compound  theory  remark  result
MoSeS/Bi2Te3 van der Waals heterostructure  HSE06 with r²SCAN's spin-orbit shift  -  computed bandgap of MoSeS 1.94 eV
SnSe on GeBi2Te4  HSE06 with r²SCAN's spin-orbit shift  unreliable, as it has next to no gap  computed bandgap of SnSe 1.51 eV